{"formula": "BaCu2SiS4", "sg": "I-42m", "xc": "r2SCAN+rVV10", "magnetization M [μB per atom]": 0.00}
{"formula": "LaMg4Zn2", "sg": "Pnnm, no. 58", "xc": "r2SCAN", "average volume per atom [Å^3/atom]": 22.5}
{"formula": "Ca4Os6O19", "sg": "I23", "xc": "r2SCAN", "average volume per atom [Å^3/atom]": 12.8}
{"formula": "Sc3Ir2", "sg": "P-3m1", "xc": "r2SCAN", "bulk elastic modulus [GPa]": 127}